First-principles data

r2SCAN+rVV10 run on tetragonal Zr8CuNiGa2 (P422, #89) finished: DOS within ~0.4 eV of EF = 1.147 states/eV per atom, mixing enthalpy with respect to P4/mcc Zr4NiGa and P4/mcc Zr4CuGa = 3.838 meV per atom
N12 run on monoclinic Y3PS2 (C2/m, #12) finished: DOS within ~0.4 eV of EF = 0.367 states/eV per atom